The reaction EtOH → OEt* + H* (by O-H scission; EtOH = ethanol) on Cu2O(100) with 5.6 bridging OH per nm² (a model of copper's native oxide) (1.43 nm² cell, gas at 10 Pa) was studied in transition-state theory on HSE06-D3(BJ)//r²SCAN+rVV10 (remark: r2SCAN+rVV10 missed its lab check on sticking probabilities; with estimated vibrations), where its log10 of the rate constant of the reaction from the adsorbed state in s⁻¹ (250 °C) equals 5.3.
Within scalar-relativistic PBE0, an isolated pair of neutral Be and Kr atoms (lowest electronic state found, relative to the separate atoms) (remark: not checked against measurements) is found to have an interaction energy (0.35 Å apart) of 900.3 eV, an interaction energy (0.4 Å apart) of 654.3 eV, an interaction energy (0.45 Å apart) of 479.8 eV, an interaction energy (0.5 Å apart) of 357.7 eV, an interaction energy (0.6 Å apart) of 211.0 eV and an interaction energy (0.7 Å apart) of 134.2 eV.